[OFR2] Ni₃Co (#59): total magnetic moment per atom = 0.94 μB per atom; vs experiment: Co0.25Ni0.75 (alloy, Fm-3m): saturation moment per atom = 0.89 μB
[HISS] Ta₃Hf₂Cr₃C₈ (#10): total magnetic moment per atom = 0.50 μB per atom
[r²SCAN] MnNiSrGe₂ (#119): total magnetic moment per atom = 0.65 μB per atom
[v2-sregTM] MnB4 (Immm), +1.2% biaxial strain in the (100) plane: total magnetic moment per atom = 0.12 μB per atom
[GGA-PBEsol] CuFe₄Ta₅ (#123), at the lattice parameters of Hf₅Fe₄Cu: total magnetic moment per atom = 0.37 μB per atom
[LDA] AlCo₄Mn₂Ge (#123), uniaxial [001] strain of +3%: total magnetic moment per atom = 1.13 μB per atom
[r²SCAN] Co₃Fe₄Mn (#25): total magnetic moment per atom = 2.32 μB per atom
[LDA] InFeLa₃S₇ (#173) (remark: not the ground state): total magnetic moment per atom = 0.33 μB per atom
[r²SCAN] Pt₆MnIn₅ (#71): total magnetic moment per atom = 0.38 μB per atom
[vdW-DF2] Pt₃Co₄Mn₃ (#156) (remark: doubtful: the run may have ended in a false, metastable or unconverged electronic or spin state): total magnetic moment per atom = 1.04 μB per atom
[r²SCAN] Cu13Co2 (C2/m): total magnetic moment per atom = 0.24 μB per atom
[HSEsol] Co2AlSi (Fm-3m), spins ferromagnetic: total magnetic moment per atom = 0.34 μB per atom